Calculated properties

methyl-functionalized amorphous SiO2 (model of SiOCH) with 2.8 Si-CH3/nm² and 1.4 OH/nm², reaction [C2H3O2]* + Ru(cymene)(chd) → [C2H3O2]Ru(cymene)* + chd (Ru(cymene)(chd) = (1,3-cyclohexadiene)(p-cymene)ruthenium) at a full inhibitor layer of acetic acid (bound by AcOH + OH* → C2H3O2* + H2O; 0.7 per nm²), in-plane cell area 1.45 nm², pressure of the gas 10 Pa by transition-state theory on r²SCAN+rVV10 (remark: not checked against measurements; from a constrained structure, not a true saddle; one patch of a glass that a learned potential made; the constraint may raise the top; the slab may have a lower form; the true top may be higher; with estimated vibrations) → log10 of the prefactor of the reaction from the adsorbed state in s⁻¹ (250 °C) 11.9, log10 of the rate constant of the reaction from the adsorbed state in s⁻¹ (250 °C) -19.6